{"formula": "molybdenum cobalt silicide MoCo3Si5", "sg": "P3m1", "xc": "PBEsol", "elastic stiffness coefficient c33 [GPa]": 329.6, "elastic stiffness coefficient c44 [GPa]": 87.85, "ν_VRH": 0.306, "vL (polycrystal) [km/s]": 7.395, "isotropic aggregate VS [km/s]": 3.910, "Debye temperature derived from elastic moduli [K]": 553.4}
{"formula": "GaRbAsH", "sg": "P63mc", "case": "on the lattice of RbAlAsH", "xc": "r2SCAN", "elastic stiffness coefficient c33 [GPa]": 51.58, "elastic stiffness coefficient c44 [GPa]": 22.74, "ν_VRH": 0.219, "vL (polycrystal) [km/s]": 4.055, "isotropic aggregate VS [km/s]": 2.434, "Debye temperature derived from elastic moduli [K]": 280.8}